DFT results

crystal & symmetry & system & functional & remark & result \\
\hline
AlSb & F-43m & in shear on (111) along [1-10], other stresses relaxed & DFT-r2SCAN & - & elastic strain energy per atom at a shear strain of 1.4% 0.5 meV per atom; elastic strain energy per atom at a shear strain of 3.5% 3.0 meV per atom; elastic strain energy per atom at a shear strain of 7% 12.0 meV per atom; elastic strain energy per atom at a shear strain of 10.5% 26.6 meV per atom; elastic strain energy per atom at a shear strain of 14% 46.6 meV per atom; elastic strain energy per atom at a shear strain of 17.5% 71.4 meV per atom \\
Ni3Si & Pm-3m & L12 structure, in tension along [100], other stresses relaxed & DFT-r2SCAN & run without spin, though a magnetic state lies lower at the highest stress & E$_{strain}$ at tensile strain ε = 1% 0.9 meV per atom; E$_{strain}$ at tensile strain ε = 2.5% 4.8 meV per atom \\
cubic PtAl$_2$ (platinum dialuminide) & Fm$\bar{3}$m, cubic & C1 fluorite lattice, fully relaxed shear along [1$\bar{1}$0] on the (110) plane & DFT-r2SCAN & past the first instability in r2SCAN & elastic strain energy per atom at a shear strain of 14% 37.8 meV per atom; elastic strain energy per atom at a shear strain of 17.5% 58.6 meV per atom; elastic strain energy per atom at a shear strain of 21% 83.7 meV per atom; elastic strain energy per atom at a shear strain of 24.5% 113.9 meV per atom; elastic strain energy per atom at a shear strain of 28% 150.1 meV per atom; elastic strain energy per atom at a shear strain of 31.5% 192.8 meV per atom \\
rhombohedral PtCoO$_2$ (platinum cobalt oxide) & R$\bar{3}$m, rhombohedral & delafossite structure, in shear on (0001) along [0-110], other stresses relaxed & DFT-r2SCAN & run without spin, though a magnetic state lies lower at the highest stress & elastic strain energy per atom at a shear strain of 21% 129.3 meV per atom; elastic strain energy per atom at a shear strain of 24.5% 179.8 meV per atom; elastic strain energy per atom at a shear strain of 28% 240.1 meV per atom; elastic strain energy per atom at a shear strain of 31.5% 310.6 meV per atom; elastic strain energy per atom at a shear strain of 35% 391.4 meV per atom; elastic strain energy per atom at a shear strain of 38.5% 478.9 meV per atom \\
TiSi2 & Fddd & C54 structure, axes b < a < c, in compression along [100], other stresses relaxed & DFT-r2SCAN & past the first instability in r2SCAN & stored elastic energy at 12% strain in compression 289.7 meV per atom; stored elastic energy at 14% strain in compression 415.8 meV per atom; stored elastic energy at 14.8% strain in compression 473.4 meV per atom; stored elastic energy at 15% strain in compression 488.3 meV per atom \\
Re & P63/mmc & in tension along [10-10], other stresses relaxed & DFT-r2SCAN & in r2SCAN the structure is unstable, or nearly so, even before it's strained & E$_{strain}$ at tensile strain ε = 15% 320.1 meV per atom; E$_{strain}$ at tensile strain ε = 17.5% 411.1 meV per atom; E$_{strain}$ at tensile strain ε = 20% 507.0 meV per atom; E$_{strain}$ at tensile strain ε = 22.5% 605.2 meV per atom; E$_{strain}$ at tensile strain ε = 25% 703.8 meV per atom; E$_{strain}$ at tensile strain ε = 27.5% 800.0 meV per atom \\
cubic CuZn & Pm$\bar{3}$m, cubic & stretched along [100], otherwise unconstrained & DFT-r2SCAN & - & E$_{strain}$ at tensile strain ε = 7.5% 3.1 meV per atom \\
ZnTe & F-43m & in tension along [110], other stresses relaxed & DFT-r2SCAN & - & E$_{strain}$ at tensile strain ε = 15% 99.0 meV per atom; E$_{strain}$ at tensile strain ε = 17.5% 126.7 meV per atom; E$_{strain}$ at tensile strain ε = 20% 155.5 meV per atom; E$_{strain}$ at tensile strain ε = 22.5% 184.7 meV per atom; E$_{strain}$ at tensile strain ε = 25% 214.0 meV per atom; E$_{strain}$ at tensile strain ε = 27.5% 242.8 meV per atom \\
NaCl & Fm-3m & in shear on (111) along [11-2], other stresses relaxed & DFT-r2SCAN & - & elastic strain energy per atom at a shear strain of 1.4% 0.3 meV per atom; elastic strain energy per atom at a shear strain of 3.5% 1.7 meV per atom; elastic strain energy per atom at a shear strain of 7% 6.6 meV per atom; elastic strain energy per atom at a shear strain of 10.5% 14.9 meV per atom; elastic strain energy per atom at a shear strain of 14% 26.2 meV per atom; elastic strain energy per atom at a shear strain of 17.5% 40.3 meV per atom \\
BaF2 & Fm-3m & fluorite-type structure, in tension along [100], other stresses relaxed & DFT-r2SCAN & - & E$_{strain}$ at tensile strain ε = 15% 91.6 meV per atom \\
Ti2AlN & P63/mmc & MAX-phase structure, in tension along [2-1-10], other stresses relaxed & DFT-r2SCAN & past the first instability in r2SCAN & E$_{strain}$ at tensile strain ε = 20% 308.4 meV per atom; E$_{strain}$ at tensile strain ε = 22.5% 371.1 meV per atom; E$_{strain}$ at tensile strain ε = 25% 435.1 meV per atom; E$_{strain}$ at tensile strain ε = 26.2% 466.8 meV per atom \\
cubic CdTe (cadmium telluride) & F$\bar{4}$3m, cubic & compression ∥ [100], all other σ$_{ij}$ = 0 & DFT-r2SCAN & past the first instability in r2SCAN & stored elastic energy at 30% strain in compression 150.7 meV per atom \\
Mo (molybdenum) & Im$\bar{3}$m, cubic & ordered alloy formed by replacing 1 out of every 16 Mo atoms with Se, Mo$_{15}$Se cell in Pm-3m, no net charge, uniaxial-stress tension in [100], other stress components zero & DFT-r2SCAN & - & E$_{strain}$ at tensile strain ε = 1% 1.5 meV per atom; E$_{strain}$ at tensile strain ε = 2.5% 9.0 meV per atom; E$_{strain}$ at tensile strain ε = 5% 34.2 meV per atom; E$_{strain}$ at tensile strain ε = 7.5% 72.6 meV per atom; E$_{strain}$ at tensile strain ε = 10% 121.1 meV per atom; E$_{strain}$ at tensile strain ε = 12.5% 175.9 meV per atom \\
cubic BeTe (beryllium telluride) & F$\bar{4}$3m, cubic & stretched along [110], otherwise unconstrained & DFT-r2SCAN & - & E$_{strain}$ at tensile strain ε = 15% 121.0 meV per atom; E$_{strain}$ at tensile strain ε = 17.5% 155.3 meV per atom; E$_{strain}$ at tensile strain ε = 20% 191.3 meV per atom; E$_{strain}$ at tensile strain ε = 22.5% 228.1 meV per atom; E$_{strain}$ at tensile strain ε = 25% 265.2 meV per atom; E$_{strain}$ at tensile strain ε = 27.5% 301.9 meV per atom \\
hexagonal Si (silicon) & P6$_3$/mmc, hexagonal & hexagonal-diamond structure, in shear on (10-10) along [-12-10], other stresses relaxed & DFT-r2SCAN & - & elastic strain energy per atom at a shear strain of 21% 171.0 meV per atom; elastic strain energy per atom at a shear strain of 24.5% 219.1 meV per atom; elastic strain energy per atom at a shear strain of 28% 267.9 meV per atom; elastic strain energy per atom at a shear strain of 31.5% 314.3 meV per atom \\
trigonal ZrS$_2$ (zirconium(IV) sulfide) & P$\bar{3}$m1, trigonal & 1T, tension along [0001], other stresses relaxed & r²SCAN+rVV10 & - & E$_{strain}$ at tensile strain ε = 1% 0.2 meV per atom; E$_{strain}$ at tensile strain ε = 2.5% 1.4 meV per atom; E$_{strain}$ at tensile strain ε = 5% 4.9 meV per atom; E$_{strain}$ at tensile strain ε = 7.5% 9.5 meV per atom; E$_{strain}$ at tensile strain ε = 8.8% 12.0 meV per atom; E$_{strain}$ at tensile strain ε = 10% 14.6 meV per atom \\
Ni3Al & Pm-3m & L12 structure, in tension along [100], other stresses relaxed & DFT-PBEsol & past the first instability in PBEsol & E$_{strain}$ at tensile strain ε = 12.5% 81.6 meV per atom; E$_{strain}$ at tensile strain ε = 15% 116.6 meV per atom; E$_{strain}$ at tensile strain ε = 17.5% 157.0 meV per atom; E$_{strain}$ at tensile strain ε = 20% 202.2 meV per atom; E$_{strain}$ at tensile strain ε = 22.5% 251.7 meV per atom; E$_{strain}$ at tensile strain ε = 25% 304.7 meV per atom \\
orthorhombic Cu$_3$Sn & Pmmn, orthorhombic & D0a, b < c < a, (001)[010] shear, other stress components relaxed & DFT-r2SCAN & - & elastic strain energy per atom at a shear strain of 14% 41.2 meV per atom; elastic strain energy per atom at a shear strain of 17.5% 48.1 meV per atom \\
tetragonal TiO$_2$ (titania) & I4$_1$/amd, tetragonal & anatase, shearing (011) planes in the [100] direction, other stresses allowed to relax & DFT-r2SCAN & - & elastic strain energy per atom at a shear strain of 14.9% 49.5 meV per atom; elastic strain energy per atom at a shear strain of 15.3% 52.3 meV per atom; elastic strain energy per atom at a shear strain of 15.8% 53.6 meV per atom; elastic strain energy per atom at a shear strain of 17.5% 60.3 meV per atom \\
hexagonal ZnO (zinc(II) oxide) & P6$_3$mc, hexagonal & wurtzite-type, stretched along [2$\bar{1}$$\bar{1}$3] with transverse and shear stresses relaxed to zero & DFT-r2SCAN & - & E$_{strain}$ at tensile strain ε = 15% 92.8 meV per atom; E$_{strain}$ at tensile strain ε = 17.5% 123.2 meV per atom; E$_{strain}$ at tensile strain ε = 19% 143.0 meV per atom; E$_{strain}$ at tensile strain ε = 19.6% 149.7 meV per atom; E$_{strain}$ at tensile strain ε = 20% 155.0 meV per atom; E$_{strain}$ at tensile strain ε = 20.3% 158.9 meV per atom \\
cubic HfN (hafnium mononitride) & Fm$\bar{3}$m, cubic & stretched along [110], otherwise unconstrained & DFT-r2SCAN & - & E$_{strain}$ at tensile strain ε = 1% 1.4 meV per atom; E$_{strain}$ at tensile strain ε = 2.5% 8.4 meV per atom; E$_{strain}$ at tensile strain ε = 5% 31.7 meV per atom; E$_{strain}$ at tensile strain ε = 7.5% 68.1 meV per atom; E$_{strain}$ at tensile strain ε = 10% 115.5 meV per atom; E$_{strain}$ at tensile strain ε = 12.5% 172.0 meV per atom \\
BAs & F-43m & in tension along [210], other stresses relaxed & DFT-r2SCAN & - & E$_{strain}$ at tensile strain ε = 15% 223.6 meV per atom; E$_{strain}$ at tensile strain ε = 17.5% 289.7 meV per atom; E$_{strain}$ at tensile strain ε = 20% 359.4 meV per atom; E$_{strain}$ at tensile strain ε = 22.5% 431.2 meV per atom; E$_{strain}$ at tensile strain ε = 25% 503.0 meV per atom; E$_{strain}$ at tensile strain ε = 27.5% 573.2 meV per atom \\
Cu (copper) & Fm$\bar{3}$m, cubic & ordered alloy formed by replacing 1 out of every 16 Cu atoms with Mo, neutral Cu$_{15}$Mo cell of space group Im-3m, uniaxial tension along [110], other stress components relaxed & DFT-r2SCAN & run without spin, though a magnetic state lies lower at the highest stress & E$_{strain}$ at tensile strain ε = 1% 0.5 meV per atom; E$_{strain}$ at tensile strain ε = 2.5% 2.8 meV per atom; E$_{strain}$ at tensile strain ε = 5% 9.5 meV per atom; E$_{strain}$ at tensile strain ε = 6.2% 13.5 meV per atom; E$_{strain}$ at tensile strain ε = 6.9% 15.6 meV per atom; E$_{strain}$ at tensile strain ε = 7.5% 17.5 meV per atom \\
hexagonal AlCTi$_2$ & P6$_3$/mmc, hexagonal & MAX-phase structure under uniaxial tensile stress along [2$\bar{1}$$\bar{1}$0], lateral and shear stresses relaxed to zero & DFT-r2SCAN & - & E$_{strain}$ at tensile strain ε = 15% 217.7 meV per atom; E$_{strain}$ at tensile strain ε = 17.5% 281.2 meV per atom; E$_{strain}$ at tensile strain ε = 20% 347.8 meV per atom; E$_{strain}$ at tensile strain ε = 21.2% 381.1 meV per atom; E$_{strain}$ at tensile strain ε = 22.5% 412.0 meV per atom \\
Ge (germanium) & Fd$\bar{3}$m, cubic & ordered alloy formed by replacing 1 out of every 16 Ge atoms with Zn, Ge$_{15}$Zn (F$\bar{4}$3m), uncharged cell, pure shear stress on (111) along [11$\bar{2}$], other stresses zero & DFT-r2SCAN & - & elastic strain energy per atom at a shear strain of 21% 87.5 meV per atom; elastic strain energy per atom at a shear strain of 24.5% 115.3 meV per atom; elastic strain energy per atom at a shear strain of 28% 144.6 meV per atom; elastic strain energy per atom at a shear strain of 31.5% 174.7 meV per atom; elastic strain energy per atom at a shear strain of 35% 204.6 meV per atom; elastic strain energy per atom at a shear strain of 38.5% 234.5 meV per atom \\
cubic GaSb (gallium antimonide) & F$\bar{4}$3m, cubic & under isotropic tensile stress & DFT-r2SCAN & - & deformation energy at mean linear strain ε$_m$ = 12% 404.3 meV per atom; deformation energy at mean linear strain ε$_m$ = 14% 514.5 meV per atom; deformation energy at mean linear strain ε$_m$ = 16% 629.1 meV per atom; deformation energy at mean linear strain ε$_m$ = 18% 746.1 meV per atom \\
cubic NbN (niobium mononitride) & Fm$\bar{3}$m, cubic & (100) equi-biaxial tensile straining with free Poisson relaxation perpendicular to the plane & DFT-r2SCAN & in r2SCAN the structure is unstable, or nearly so, even before it's strained & strain energy at 12% biaxial strain 448.5 meV per atom; strain energy at 14% biaxial strain 561.9 meV per atom; strain energy at 16% biaxial strain 676.4 meV per atom; strain energy at 18% biaxial strain 789.4 meV per atom \\
tetragonal RuO$_2$ (ruthenium(IV) oxide) & P4$_2$/mnm, tetragonal & rutile structure, shear on the (001) plane in the [010] direction, remaining stresses relaxed to zero & DFT-r2SCAN & - & elastic strain energy per atom at a shear strain of 35.9% 513.9 meV per atom; elastic strain energy per atom at a shear strain of 36.8% 544.1 meV per atom; elastic strain energy per atom at a shear strain of 38.5% 508.8 meV per atom \\
GaAs (gallium(III) arsenide) & F$\bar{4}$3m, cubic & ordered alloy formed by replacing 1 out of every 8 Ga atoms with Ge, Ga$_7$GeAs$_8$ (F$\bar{4}$3m), uncharged cell, pure shear stress on (111) along [11$\bar{2}$], other stresses zero & DFT-r2SCAN & - & elastic strain energy per atom at a shear strain of 42% 220.2 meV per atom; elastic strain energy per atom at a shear strain of 45.5% 249.8 meV per atom; elastic strain energy per atom at a shear strain of 49% 278.5 meV per atom \\
tetragonal TiAl (titanium aluminide) & P4/mmm, tetragonal & L1_0, shear on (111) along [1$\bar{1}$0] with the remaining stress components relaxed to zero & DFT-r2SCAN & run without spin, though a magnetic state lies lower at the highest stress & elastic strain energy per atom at a shear strain of 21% 109.9 meV per atom; elastic strain energy per atom at a shear strain of 22.8% 125.2 meV per atom; elastic strain energy per atom at a shear strain of 24.5% 140.0 meV per atom \\
Ru & Fm-3m & in shear on (001) along [110], other stresses relaxed & DFT-r2SCAN & past the first instability in r2SCAN & elastic strain energy per atom at a shear strain of 7% 52.8 meV per atom; elastic strain energy per atom at a shear strain of 10.5% 116.2 meV per atom; elastic strain energy per atom at a shear strain of 14% 198.9 meV per atom; elastic strain energy per atom at a shear strain of 17.5% 296.4 meV per atom; elastic strain energy per atom at a shear strain of 21% 403.3 meV per atom; elastic strain energy per atom at a shear strain of 24.5% 512.1 meV per atom \\
cubic CoAl (cobalt aluminide) & Pm$\bar{3}$m, cubic & (111) equi-biaxial tensile straining with free Poisson relaxation perpendicular to the plane & DFT-r2SCAN & run without spin, though a magnetic state lies lower at the highest stress & strain energy at 24% biaxial strain 1041.9 meV per atom \\